DFT results

Within TPSS, wolframite indium tantalate(001) (10.3 Å film) (remark: doubtful: it includes the strain energy of another functional's geometry) is found to have a surface formation energy of 1.31 J m⁻².

LaIr2GeSi(100) (I4mm, No. 107) (16.5 Å film) was studied in HISS, where its DOS within ~0.2 eV of EF equals 0.319 states/eV per atom.

Within DFT (r2SCAN), Au3GaSn (P2_1/m, No. 11) is found to have a formation enthalpy of -0.10 eV atom⁻¹.

HfTa3C2 (C2/m, No. 12) was studied in rev-vdW-DF2, where its DOS within ~0.4 eV of EF equals 0.506 states/eV per atom.